| Compound | Case | Theory | Remark | net growth per cycle (GPC) of Pt at 100 °C [atoms/nm²] | net growth per cycle (GPC) of Pt at 200 °C [atoms/nm²] | net growth per cycle (GPC) of Pt at 300 °C [atoms/nm²] | net growth per cycle (GPC) of Pt at 400 °C [atoms/nm²] |
|---|---|---|---|---|---|---|---|
| three-step thermal Pt ALD (Pt(acac)2 → O3 → H2) on Pt(111) | doses: 10 Pa for 2 s then 100 Pa for 10 s then 100 Pa for 10 s, with 5 s purges, acac: acetylacetonate | a mean-field microkinetic model on rev-vdW-DF2 (worse than guessing on published processes) | this model missed its lab check; the model has no sink for the precursor's carbon, so any that stays limits growth; self-limited growth | 1.6 | 1.6 | 1.7 | 0.97 |